Simulation summary

Crystal  Space group  Case  Method  Result
GaBP2  R3m, #160  -  HSEsol  calculated bandgap energy 0.98 eV
MnFeNi2  Pmmm, #47  under biaxial strain of -1.2% in the (001) plane  SevenNet-l3i5 (machine-learned potential)  atomic volume 11.1 Å³/atom